Computed values

SiC [P4_2/mnm, No. 136] was studied in DD-r2SCANH, where its excess of the least direct gap over the band gap by DD-r2SCANH equals 0.89 eV.
Within DFT (r2SCAN), the (210) surface of WNiB2 [Pnma] (no spin) is found to have a work function of 4.85 eV.
Within DFT (PBEsol), Ga2Be2O5 [Ima2, No. 46] is found to have a shear modulus of 77 GPa and a Young's modulus of 201 GPa.
MgAg2SiTe4 [I-4, No. 82] (temperature: 300, mass of: Si, mass: 118.7) was studied in Boltzmann equation in r2SCAN+rVV10, with Si's mass set to 118.7, where its share of the lattice thermal conductivity that is tunnelling between modes at 300 K by the Boltzmann equation in r2SCAN, with one element's mass changed equals 9.62 %, its share of the heat-carrying phonons' scattering that is by four-phonon collisions at 300 K by the Boltzmann equation in r2SCAN, with one element's mass changed equals 26.8 %, its free path beyond which half of the heat is carried at 300 K by the Boltzmann equation in r2SCAN, with one element's mass changed equals 34.3 nm, its lattice thermal conductivity along a at 300 K by the Boltzmann equation in r2SCAN, with one element's mass changed equals 0.88 W/(m K), its lattice thermal conductivity along b at 300 K by the Boltzmann equation in r2SCAN, with one element's mass changed equals 0.88 W/(m K) and its lattice thermal conductivity along c at 300 K by the Boltzmann equation in r2SCAN, with one element's mass changed equals 0.88 W/(m K).
Within DFT (r2SCAN), Os2MgO6 [P4_2/mnm, No. 136] is found to have a volume of 10.8 Å³ per atom.
The (111) surface of Ca6Pb2ON [Fm-3m] was studied in DFT (r2SCAN), where its work function equals 3.84 eV.
Within hybrid DFT (HSE06), AgBe2InTe4 [I-42m] is found to have a theoretical band gap of 1.68 eV.
CsAgZnTe2 [Pnma] (temperature: 300) was studied in Boltzmann equation in PET-MAD, on a structure that the potential relaxed and DFT didn't, where its mean width of the phonons, as a share of their frequency, at 300 K by the Boltzmann equation in a learned potential equals 10.67 %.
Within hybrid DFT (HSE06), Sb12SiO20 [I-4, No. 82] is found to have a theoretical band gap of 4.08 eV.
Within DFT (r2SCAN), the (10-10) face of TaC [P6_3/mmc, No. 194] is found to have a work function of 3.62 eV. As measured, TaC (Fm-3m) has a work function of 3.8 eV.
Within r2SCAN+rVV10, BiIrBa3 [Cmcm, No. 63] is found to have a net magnetic moment of 0.00 μB per atom.
CdSc2O4 [Fd-3m] was studied in r2SCANh, where its theoretical band gap equals 4.31 eV.